Calculated properties

zinc-blende aluminum phosphide, Ta-for-Al substitution (Ta_{Al}), uncharged, 2 unpaired e⁻ by HSE → distance between Ta and its 4 nearest P neighbours 2.44 Å, stretching force constant between tantalum and each of its 4 nearest phosphorus atoms 9.7 eV/Å²